DFT results

HSE12 predicts that the (110) surface of Cr8Ru in I4/mmm (18.1 Å film) has a workfunction of 4.96 eV.

HSE06 gives bismuth replacing tellurium (Bi_Te) (next to 3 Ga) in a sheet of Ga₄In₂S₃Te₃ (1 in every 9 substituted) (remark: doubtful: the k-mesh, or the interpolation on it, may be too coarse) a workfunction of 5.20 eV.

HSEsol gives a (100)-oriented surface of BaMg₂AgSi (barium magnesium silver silicide) in I4mm, No. 107 (9.1 Å thick film) a workfunction of 3.04 eV.

optB88-vdW predicts that a (001)-oriented surface of intermetallic Hf₈Al in I4/mmm, No. 139 (6.4 Å thick film) has a workfunction of 3.39 eV.

PBEsol gives a (111) film of Y6Al2C (about 11 Å thick (on the ordered crystal's own axes), with Ga for the outermost Al) a workfunction of 3.57 eV.

PBEsol gives a (100)-cut slab of BCCoZr (~10 Å thick, indexed on the ordered crystal's axes, outermost Co replaced by Mn) a workfunction of 4.30 eV.

r2SCAN gives the (010) surface of CoNiCu4 in Cm (3.7 Å film) a workfunction of 4.40 eV.

HSEsol gives a (100)-oriented surface of Sc₂HfGe₂ (scandium hafnium germanide) in P4/mbm, No. 127 (3.6 Å thick film) a workfunction of 3.59 eV.

PBEsol gives a (100)-oriented surface of intermetallic TaPd₃ in Pmmn, No. 59 (11.3 Å thick film) a workfunction of 4.92 eV.

MS1 predicts that a (11-20)-cut slab of intermetallic RuAgCu₂ (approx. thickness 8 Å, Pt instead of the outermost Ag) has a workfunction of 4.73 eV.

r2SCAN predicts that the (10-11) surface of MgZr2 in C2/m (10.9 Å film) has a workfunction of 3.79 eV.

PBEsol predicts that a (110)-oriented surface of intermetallic Ta₃Nb₄ in I4/mmm, No. 139 (9.3 Å thick film) has a workfunction of 4.72 eV.